Calculated properties

compound & symmetry & case & functional & remark & result \\
\hline
Ag & Fm$\bar{3}$m & step along [1-10] on the (110) surface, unreconstructed, one layer high, from the vicinal (7 7 -1) surface with terraces 14.2 Å wide & PBEsol & - & E$_{step}$(unrelaxed) − E$_{step}$(relaxed) per step period 11 meV; total coordination deficit per step period relative to the terraces (r$_{cut}$ = 3.44 Å) 0.0; translational period parallel to the ledge 2.87 Å; step height 1.43 Å \\
Rh & Fm$\bar{3}$m & step along [010] on the (100) surface, unreconstructed, one layer high, from the vicinal (301) surface with terraces 5.7 Å wide & PBEsol & - & E$_{step}$(unrelaxed) − E$_{step}$(relaxed) per step period 77 meV; total coordination deficit per step period relative to the terraces (r$_{cut}$ = 3.20 Å) 2; translational period parallel to the ledge 3.77 Å; step height 1.89 Å \\
Mo & Im$\bar{3}$m & step along [1-10] on the (110) surface, unreconstructed, one layer high, from the vicinal (7 7 -2) surface with terraces 10.9 Å wide & PBEsol & - & E$_{step}$(unrelaxed) − E$_{step}$(relaxed) per step period 334 meV; total coordination deficit per step period relative to the terraces (r$_{cut}$ = 3.25 Å) 4; translational period parallel to the ledge 4.42 Å; step height 2.21 Å \\
TiN & Fm-3m & open step along [11-2] on the N-ended (111) surface, unreconstructed, one layer high, from the vicinal (375) surface with terraces 7.4 Å wide, second lowest-energy edge termination in PBEsol at midway chemical potentials, whose least coordinated atom is N with 2 neighbours, stoichiometric & PBEsol & may include a rearrangement that the flat terrace's cell can't make & E$_{step}$(unrelaxed) − E$_{step}$(relaxed) per step period -754 meV \\
Co1 Si2 & - & B step (close-packed, with a triangular microfacet) on the (111) surface, fluorite structure, unreconstructed, terrace ending in a whole Si-Co-Si layer, one layer high, from the vicinal (110) surface with terraces 4.3 Å wide, lowest-energy edge termination in PBEsol at midway chemical potentials, whose least coordinated atom is Co with 6 neighbours, stoichiometric & PBEsol & - & E$_{step}$(unrelaxed) − E$_{step}$(relaxed) per step period -18 meV; total coordination deficit per step period relative to the terraces (r$_{cut}$ = 2.76 Å) 1.33; translational period parallel to the ledge 3.76 Å; step height 3.07 Å \\
Al & Fm$\bar{3}$m & B step (close-packed, with a triangular microfacet) on the (111) surface, unreconstructed, one layer high, from the vicinal (331) surface with terraces 5.7 Å wide & PBEsol & - & E$_{step}$(unrelaxed) − E$_{step}$(relaxed) per step period 27 meV; total coordination deficit per step period relative to the terraces (r$_{cut}$ = 3.41 Å) 2; translational period parallel to the ledge 2.84 Å; step height 2.32 Å \\
Cu & Fm-3m & step along [001] on the (110) surface, unreconstructed, one layer high, from the vicinal (430) surface with terraces 8.8 Å wide & PBEsol & - & E$_{step}$(unrelaxed) − E$_{step}$(relaxed) per step period 6 meV; total coordination deficit per step period relative to the terraces (r$_{cut}$ = 3.03 Å) 1; translational period parallel to the ledge 3.57 Å; step height 1.26 Å \\
MoSi2 & - & step along [001] on the (110) surface, C11b structure, unreconstructed, one layer high, from the vicinal (320) surface with terraces 11.3 Å wide & PBEsol & - & E$_{step}$(unrelaxed) − E$_{step}$(relaxed) per step period 194 meV; total coordination deficit per step period relative to the terraces (r$_{cut}$ = 3.13 Å) 6; translational period parallel to the ledge 7.82 Å; step height 2.26 Å \\
NiAl & Pm-3m & step along [011] on the Al-ended (100) surface, unreconstructed, one layer high, from the vicinal (6 -1 1) surface with terraces 12.2 Å wide, lowest-energy edge termination in PBEsol at midway chemical potentials, whose least coordinated atom is Al with 7 neighbours, with 1 fewer Al atom per period than the crystal and its terraces would have & PBEsol & - & E$_{step}$(unrelaxed) − E$_{step}$(relaxed) per step period 194 meV; total coordination deficit per step period relative to the terraces (r$_{cut}$ = 2.98 Å) 4; translational period parallel to the ledge 4.05 Å; step height 2.86 Å \\
Al3 Sc1 & - & open step along [11-2] on the (111) surface, L12 structure, unreconstructed, one layer high, from the vicinal (132) surface with terraces 5.8 Å wide, second lowest-energy edge termination in PBEsol at midway chemical potentials, whose least coordinated atom is Al with 6 neighbours, with 0.33 fewer Sc atoms per period than the crystal and its terraces would have & PBEsol & - & E$_{step}$(unrelaxed) − E$_{step}$(relaxed) per step period 38 meV; total coordination deficit per step period relative to the terraces (r$_{cut}$ = 3.46 Å) 8; translational period parallel to the ledge 9.98 Å; step height 2.35 Å \\
Ru & P6$_{3}$/mmc & step along [0001] on the (10-10) surface, unreconstructed, terrace ending in a close pair of planes, one layer high, from the vicinal (3-1-20) surface with terraces 6.7 Å wide, lowest-energy edge termination in PBEsol, whose least coordinated atom is Ru with 7 neighbours & PBEsol & - & E$_{step}$(unrelaxed) − E$_{step}$(relaxed) per step period 50 meV; total coordination deficit per step period relative to the terraces (r$_{cut}$ = 3.15 Å) 3; translational period parallel to the ledge 4.24 Å; step height 2.33 Å \\
WSi2 & - & step along [1-10] on the (110) surface, C11b structure, unreconstructed, one layer high, from the vicinal (3 3 -2) surface with terraces 11.7 Å wide, lowest-energy edge termination in PBEsol at midway chemical potentials, whose least coordinated atom is Si with 5 neighbours, with 1 more Si atom per period than the crystal and its terraces would have & PBEsol & - & E$_{step}$(unrelaxed) − E$_{step}$(relaxed) per step period 91 meV; total coordination deficit per step period relative to the terraces (r$_{cut}$ = 3.13 Å) 4; translational period parallel to the ledge 4.53 Å; step height 2.27 Å \\
Ir & Fm$\bar{3}$m & B step (close-packed, with a triangular microfacet) on the (111) surface, unreconstructed, one layer high, from the vicinal (331) surface with terraces 5.5 Å wide & PBEsol & - & E$_{step}$(unrelaxed) − E$_{step}$(relaxed) per step period 181 meV; total coordination deficit per step period relative to the terraces (r$_{cut}$ = 3.25 Å) 2; translational period parallel to the ledge 2.71 Å; step height 2.21 Å \\